* a-InGaZnO$_{4}$ at a low density of 5.24 g/cm³, Zn atom (bonded to 3 O and 1 H; to 4 O without the defect; 2.00 Å from the defect) at an O vacancy holding one H (charge -1; as H on metal; the missing O was bonded to 2 Ga and 1 Zn; nearest metals Ga at 1.8 Å, Zn at 2.0 Å, Ga at 2.8 Å, Zn at 3.1 Å and Zn at 3.6 Å): HSE06 on r²SCAN geometries (remark: such values missed their lab check; a learned potential made the glass; it may ionize in a larger cell; metals trap two of the electrons, and in HSE06 such forms are almost never as stable as charge +1) ⁶⁷Zn quadrupolar coupling constant C_Q 42.4 MHz